DFT results

Compound & Symmetry & System & Theory & Remark & Conduction band minimum below the vacuum level [eV] \\
\hline
GaInS2 & P63mc & atomically thin sheet, layer count 1 & HSE06@PBE & doubtful & 3.9 \\